Calculated properties

r²SCAN predicts that the (20-21) surface of D019 YAl3 (space group P63/mmc) has a work function φ of 4.0 eV.
r²SCAN predicts that the (114) surface of Sn5SbTe4 (space group I4/mmm) has a work function φ of 4.5 eV.
r2SCAN+rVV10 predicts that the (001) surface of Zr2CuSb3 (space group P-4m2) has a work function φ of 4.7 eV.
r²SCAN gives the (111) surface of Fe8Co2Si (space group C2/m) a work function φ of 4.1 eV.
r²SCAN predicts that the (111) surface of Ni3Si (trinickel silicide) (space group Pm-3n) (NM calculation) has a work function φ of 4.8 eV.
r²SCAN predicts that the (10-1) surface of Pt4B3 (space group C2/c) has a work function φ of 5.1 eV.
r²SCAN predicts that the (103) surface of CaAg2Ge2 (space group I4/mmm) has a work function φ of 4.1 eV.
r²SCAN predicts that the (112) surface of BaAgO2 (space group P4/mmm) has a work function φ of 4.3 eV.
r2SCAN+rVV10 gives the (001) surface of HoSe2 (space group P4/nmm) a work function φ of 5.2 eV.
r²SCAN gives the (10-1) surface of La2IrCu (space group P2_1/m) a work function φ of 2.8 eV.
PBEsol predicts that the (112) surface of HfCuSiAs (space group P4/nmm) has a work function φ of 4.5 eV.
r²SCAN gives the (11-26) surface of Ni3C (nickel carbide) (space group R-3c) (NM calculation) a work function φ of 4.8 eV.